When Ni3Sn-type LaAl3 (P63/mmc) (r2SCAN structure) is calculated with r2SCAN + SOC + Boltzmann transport with a constant mean free path (remark: the same calculation in r2SCAN missed its lab check; the mean Hall coefficient's sign depends on the scattering that is assumed; so anisotropic that a polycrystal's value can lie far from the mean), the normal Hall coefficient at 295 K (low field along a, negative for n-type conduction) is 2.91 ×10⁻¹⁰ m³/C, the low-field ordinary Hall coefficient R_H at 295 K for B ∥ c is -9.88 ×10⁻¹⁰ m³/C and the orientationally averaged weak-field ordinary Hall coefficient at 295 K is -1.35 ×10⁻¹⁰ m³/C.

We ran detailed balance with unit sticking on RPBE//rev-vdW-DF2 on Mo(CO)6 adsorbed on the Mo(111) surface (remark: the same calculation in rev-vdW-DF2 missed its lab check on binding energies) and found that its log10 of the desorption rate constant in s⁻¹ at 200 °C is 0.3, its log10 of the desorption rate constant in s⁻¹ at 300 °C is 3.7 and its log10 of the desorption rate constant in s⁻¹ at 400 °C is 6.1.